First-principles data

At the DFT (r2SCAN) level, interstitial O in Zr2Pb (space group P6_3/mmc) shows an O binding energy (one added atom) of 3.64 eV, a lattice volume expansion due to a single oxygen interstitial of 13.6 Å³ and a net cell magnetic moment change ΔM for one added O atom of 0.37 Bohr magnetons. According to DFT (r2SCAN), interstitial O in wollastonite (CaSiO3) (space group P-1) has an O binding energy (one added atom) of -1.17 eV, a lattice volume expansion due to a single oxygen interstitial of 1.9 Å³ and a net cell magnetic moment change ΔM for one added O atom of 0.00 Bohr magnetons. At the DFT (r2SCAN) level, interstitial O in Hf3Re2In (space group P4/mmm) shows an O binding energy (one added atom) of 3.49 eV, a lattice volume expansion due to a single oxygen interstitial of 5.2 Å³ and a net cell magnetic moment change ΔM for one added O atom of 0.00 Bohr magnetons. At the DFT (r2SCAN) level, an O self-interstitial in Cs18Ti4O17 (space group P-1) shows an O binding energy (one added atom) of 1.23 eV, a lattice volume expansion due to a single oxygen interstitial of 11.6 Å³ and a net cell magnetic moment change ΔM for one added O atom of 0.00 Bohr magnetons.